According to r²SCAN+rVV10, the (110) surface of AsTe (Fm-3m) has an E<sub>vac</sub> − E<sub>F</sub> of 4.44 eV.